HSE06 run on Zn3Se2Te (I-4m2), As-for-Se substitution (As_Se), substituted fraction x = 1/10 (remark: doubtful: it includes the strain energy of another functional's geometry) finished: substitution energy = 2.4 eV
MACE-MPA-0 (machine-learned potential) run on CdHg2S2Se (Cmc2_1), Te-for-S substitution (Te_S), substituted fraction x = 1/12 finished: substitution energy = 0.2 eV
PET-OMAD-S (machine-learned potential) run on Zr3Pd2Zn7 (C2/m), Y-for-Zr substitution (Y_Zr) (15-fold site), substituted fraction x = 1/9 finished: substitution energy = 0.0 eV
HSE06+D3(BJ) run on Ga4TeSe3 (Pmn21), Al substituting for Ga (site 3 of 4), 1 in 16 finished: substitution energy = -0.3 eV